B12Zr (No. 225) by TM → near-Fermi-level density of states (DOS, window half-width ≈ 0.4 eV) 0.099 states/eV per atom
Ge4Si5C3 (Pm), at 12 GPa by GAM → cell volume per atom 14.7 Å^3/atom
Ga5Al3TeSe7 (P3m1), -1.5% biaxial strain in the (0001) plane by HSE06+D3 → calculated bandgap 0.96 eV
NbSn (No. 166) by RPA@r2SCAN → relative energy E_rel (reference: I4/mmm structure) 91.69 meV/atom
PbSnZnSe3 (I4mm) by PET-OMAD-S (machine-learned potential) → cell volume per atom 24.8 Å^3/atom
MgCo2In (P4/mmm) by RPA@r2SCAN (remark: doubtful: it includes the strain energy of another functional's geometry) → E_f 0.13 eV atom⁻¹
AsAuC2Mn4 (No. 187) by r2SCAN+rVV10 → magnetic moment 1.24 Bohr magnetons per atom
SSe7Sn3V (No. 156) by LDA → E_f -0.39 eV atom⁻¹
wurtzite TeZn by PBEsol → CBM effective mass 0.09 m_0; vs experiment: TeZn (cubic (Td), F-43m): electron mass 0.12 m_e (single crystal)
AlAuB4 (P6/mmm), on the lattice of MgAuB4 by PBEsol → calculated bandgap 0.00 eV
C9Si2Sn (No. 115), +3.6% uniaxial strain along [110] by PET-MAD-S 1.6 (machine-learned potential) → E_strained − E_unstrained 13.48 meV/atom, uniaxial stress (+ tensile, − compressive) 14.45 GPa
L21 Co2GaZr by SOGGA → magnetic moment 0.25 Bohr magnetons per atom
Co8Li3ZnGe4 (I4/mmm) by r²SCAN → cell volume per atom 11.2 Å^3/atom
HfPt2S8Sn (No. 15) by r²SCAN → hole effective mass (harmonic mean over directions) 0.922 m_0, relative energy taking the C2/m atomic ordering with 67% unlike-species pairs as zero -8.546 meV/atom
CuCdHgGaSe4 (I-4) by PBEsol → calculated bandgap 0.00 eV
AgBiTe2 (R-3m), started as P-3m1 by LDA → calculated bandgap 0.00 eV; vs experiment: AgBiTe2 (rocksalt (B1), Fm-3m): band gap 0.3 eV